First-principles data

| compound | symmetry | theory | hole mass 14° off the a-axis [m0] | effective hole mass along a direction tilted 14° from the normal to the a–b plane [m0] | effective mass of holes in the b direction [m0] |
|---|---|---|---|---|---|
| C8H5NO3 | P21/c | r2SCAN+rVV10 | 2.9 | 7.7 | 14 |